Simulation summary

Task: estimate the PBE result for Ru2Ge3 (P-3m1).
Answer: density of states within about 0.2 eV of the Fermi level 0.531 states/eV per atom, Drude plasma energy (mean over directions) 4.201 eV, Drude plasma energy (in the basal plane) 4.818 eV, Drude plasma energy (along c) 2.556 eV, resistivity times mean free path, ρλ (mean over directions) 13.69 10⁻¹⁶ Ω m² and resistivity times mean free path, ρλ (in the basal plane) 10.65 10⁻¹⁶ Ω m²

Task: estimate the PBEsol result for AgCrTiS4 (P2/m).
Answer: density of states within about 0.2 eV of the Fermi level 0.198 states/eV per atom, spin polarisation near the Fermi level 19.59 % and largest spin moment on one atom 2.644 μB

Q: What does PBEsol give for GaAl4P5 (R3m) ((0001)-plane biaxial strain: +3%)?
A: The hole mass (harmonic mean over directions) is 0.308 m_e, the energy relative to the unstrained cell is 20.37 meV/atom and the mean in-plane stress, positive in tension is 5.163 GPa.

Task: estimate the PBE+U result for Pb2CoAs2O8 (C2/m).
Answer: volume 16.7 Å³/atom